[r2SCAN meta-GGA] wurtzite gallium nitride, interstitial nickel atom (Ni_i), charge 0, atom: N with 4 Ga at 1.87 to 1.96 Å, 3.5 Å from the defect: ground-state q_Bader(N) = -1.60 e, defect-induced change in the Bader charge on nitrogen = 0.01 e
[DD-PBE0 on HSE06 geometries] 4H-SiC [P63mc], P on C's site next to P on Si's site, 4H polytype, charge +1, spin 1/2, on the hexagonal site of C and the quasi-cubic site of Si, about Cs symmetry, nucleus: Si with 4 C at 1.87 to 1.91 Å, 3.11 Å from the atom with the most spin, mean of 2 alike (remark: this charge is never the stable one): Voronoi spin population of the atom = 0.014 electrons
[r2SCAN ΔSCF on r2SCAN+rVV10 geometries] hydroxylated α-Al2O3(0001), with 15.3 bridging OH per nm², surface O atom (bonded to H, and to Ta of the adsorbate; donating an H bond to O; 1.1 Å above the adsorbate-free surface's top heavy atom) beside reacted TaBr5 (turned into Br5HOTa (with OH from the slab, with no bond to the surface)), coverage 0.73 per nm² (remark: its lab check passed, but had no case like this; other products may be lower): EB(O 1s) (adsorbate-free surface E_vac = 0, calibrated to one experimental line) = 535.35 eV, O 1s BE shift from the substrate signal = 1.11 eV, initial-state O 1s chemical shift referenced to the substrate signal = 1.67 eV, core-hole screening contribution to the O 1s BE shift relative to the substrate signal = -0.56 eV
[r2SCAN+rVV10] unmodified anatase TiO2(001), etch step *TiBr3 + HBr(g) → *TiBr3-Br + H (on 1 O), where Br is shared with Ti (HBr splitting its H-Br bond; once the site has reacted with 3 HBr), surface unit cell of 1.28 nm² (remark: not checked against measurements; a higher saddle may lie on the way; the product isn't quite the equation's; the saddle covers only a later part of the step; the saddle covers only part of the step; the surface is metastable, as it has a lower form): reverse activation barrier relative to an intermediate = 1.00 eV